{"formula": "rock-salt RbBr", "sg": "Fm-3m", "xc": "B3LYP", "energy of formation [eV/atom]": -1.99, "lab value": "formation enthalpy = -389 kJ/mol (298 K)"}
{"formula": "chalcopyrite SnZnP2", "xc": "r2SCAN", "elastic constant C33 [GPa]": 114, "elastic constant C44 [GPa]": 57.1, "elastic constant C66 [GPa]": 56.8}